Compound  Space group  Case  Theory  Debye temperature (elastic) [K]
NaLiTa2O6  R3  1 + 1 superlattice  SevenNet-l3i5 (machine-learned potential)  445.8